Simulation summary

1. nitrogen vacancy near the Al2O3/GaN(0001) interface, 1.5 Å into GaN from interface 1, Ga-polarity (0001) face of GaN touching Al2O3, 4 bonds to Ga: HSE06 (remark: one site in one model) net spin magnetic moment in charge state -1 0.00 μB, closest Ga–Ga distance across the vacancy at charge -1 2.62 angstrom
2. a-HfO2/a-In3GaZn2O8 interface with a nearby oxygen vacancy, site in the amorphous In3GaZn2O8 film, 4.0 Å off interface 1, bonds to 3 indium and 1 zinc: HSE06 (remark: one site in one model; the defect moves or rebonds away from this site) net spin magnetic moment in charge state 0 0.00 μB, closest In–In distance across the vacancy at charge 0 2.82 angstrom
3. interstitial O atom near the interface of a HfO2 layer on Si(001), 3.5 Å into the Si from interface 1, the upper (001) face of Si against HfO2, bonded to 2 Si at charge 0: HSE06 (remark: one site in one model) net spin magnetic moment in charge state 0 0.00 μB, d(O–Si), shortest bond of the O atom, q = 0 1.621 angstrom, intrinsic atomic orbital charge, O atom, q = 0 -0.92 e
4. a Si dangling bond (backed by one Ge, one O and one Si) with added O near the interface of HfO2/SiO2 on Si0.75Ge0.25(001) strained to Si, 0.6 Å into the Si0.75Ge0.25 from interface 1, the upper (001) face of Si0.75Ge0.25 against SiO2: HSE06 (remark: one site in one model; the passivant also bonds to other atoms) net spin magnetic moment in charge state -1 0.00 μB, d(O–Si), shortest bond of the O atom, q = -1 1.595 angstrom, intrinsic atomic orbital charge, O atom, q = -1 -0.90 e
5. O vacancy with added N near the interface of orthorhombic Hf0.5Zr0.5O2(100) on amorphous SiO2, 0.7 Å from interface 1, on the orthorhombic Hf0.5Zr0.5O2 side: HSE06 (remark: one site in one model; its depth differs with its charge) net spin magnetic moment in charge state +4 1 μB, d(N–O), shortest bond of the N atom, q = +4 1.27 angstrom, intrinsic atomic orbital charge, N atom, q = +4 0.10 e, largest atomic Hirshfeld spin population, on N, charge state +4 0.48 μB
6. Si4O5N2 on Si(001), Si dangling bond (backed by three Si, a model of the Pb1 centre) with added SH near the interface, 1.1 Å into the Si from interface 2: HSE06 (remark: one site in one model) net spin magnetic moment in charge state 0 0.00 μB
7. interstitial oxygen near the interface between amorphous Al2O3 and the underlying amorphous InGaZnO4, 5.3 Å into the amorphous InGaZnO4 from interface 2, bonded to 1 Ga + 1 O + 1 Zn at charge +2, bonded to 1 Ga + 2 In at charge -2: HSE06 (remark: one site in one model) net spin magnetic moment in charge state -1 1 μB, d(O–Ga), shortest bond of the O atom, q = -1 1.948 angstrom, intrinsic atomic orbital charge, O atom, q = -1 -0.62 e, largest atomic Hirshfeld spin population, on O, charge state -1 0.55 μB
8. O_P point defect in unsupported 1L black phosphorus: HSE06 (remark: such sites, shapes and spins missed their lab check) total spin magnetisation (q = +1) 0.0 μB, shortest O–P bond length, charge state +1 1.61 angstrom, Bader charge of the O atom in charge state +1 -1.53 e, total spin magnetisation (q = 0) 1 μB, shortest O–P bond length, charge state 0 1.67 angstrom, Bader charge of the O atom in charge state 0 -1.55 e
9. a regular Si-Si bond with added H near the interface of SiO2 on Si(001) (model 2), 1.9 Å into the Si from interface 1: HSE06 (remark: one site in one model; the passivant doesn't stay bonded at the defect; the defect moves or rebonds away from this site) net spin magnetic moment in charge state 0 1 μB, d(H–Si), shortest bond of the H atom, q = 0 1.483 angstrom, intrinsic atomic orbital charge, H atom, q = 0 -0.14 e, largest atomic Hirshfeld spin population, on Si, charge state 0 0.54 μB
10. a-ZrO2/a-Al2O3 interface with a nearby oxygen vacancy, site in the amorphous Al2O3 film, 0.3 Å off interface 2, bonds to 1 aluminum and 2 zirconium: HSE06 (remark: one site in one model; the defect moves or rebonds away from this site) net spin magnetic moment in charge state +2 0.00 μB, minimum Al-Zr distance across the vacancy (q = +2) 3.34 angstrom
11. Si vacancy near the interface of pseudomorphic Si0.75Ge0.25 on Si(001), 7.5 Å deep on the Si side of interface 1, 4 Si bonds at the site: HSE06 (remark: one site in one model) net spin magnetic moment in charge state -1 1 μB, closest Si–Si distance across the vacancy at charge -1 2.75 angstrom, largest atomic Hirshfeld spin population, on Si, charge state -1 0.25 μB
12. one O2 molecule on free-standing single-layer graphene with one N-substituted nanopore (six C atoms of one ring removed, 6 edge C → N), at the penetration transition state: RPBE-D3(0) on r2SCAN+rVV10 geometries net magnetic moment 2 μB